MACE-MPA-0 (machine-learned potential) gives monoclinic Na₂ScBiS₄ (P2/m) a minimum optical phonon frequency ω_min at the Γ point (imaginary modes negative) of 71.85 1/cm.